Computed values

* GeSSe in No. 156, +1% uniaxial strain along [11-20]: PBE+D3(BJ) average transverse strain -0.357 %
* 4H-silicon carbide, -2% uniaxial strain along [0001]: GFN1-xTB (tight binding) theoretical smallest direct gap 3.162 eV [experiment: unstrained SiC (cubic, F-43m): smallest direct gap 6.0 eV (300 K)]